Computed values

| Compound | Space group | Method | Mean atomic volume [Å3/atom] |
|---|---|---|---|
| Fe4Co | Fmmm | r2SCAN meta-GGA | 11.5 |
| Rh4YZr3 | R-3m, #166 | r2SCAN meta-GGA | 18.9 |
| Ag3Au3Zn10 | P-62m, #189 | r2SCAN meta-GGA | 16.0 |
| As3Ba2Ti | Cmcm, #63 | r2SCAN+rVV10 | 28.3 |